Simulation summary

| compound | symmetry | case | functional | density of electronic states g(E) within roughly 0.4 eV on either side of the Fermi level [states/eV per atom] |
|---|---|---|---|---|
| Sc2C | No. 164 | Au_{Sc} center, 1 out of 18 | HSEsol | 0.452 |